compound & symmetry & theory & remark & energy of mixing from W2IrCu and Mo2IrCu in the I4/mmm structure [meV/atom] \\
\hline
orthorhombic MoW₃Ir₂Cu₂ & C222 & vdW-DF-C09 & doubtful: it includes the strain energy of another functional's geometry & -3.760 \\